MGGAC gives rhombohedral MgZnSeTe in R3m (+1.6% biaxial strain in the (0001) plane, other dimensions held) a theoretical minimum vertical band gap of 2.980 eV. HSE06 gives tetragonal KCs2BP2 in I4/mmm a theoretical minimum vertical band gap of 1.668 eV. r²SCAN+D3(BJ) predicts that rhombohedral MgS2O6 in R3 has a theoretical E_g of 5.8 eV. r2SCAN gives trigonal CaMg2Sb2O8 in P-3 an electron effective mass m* of 0.47 mₑ.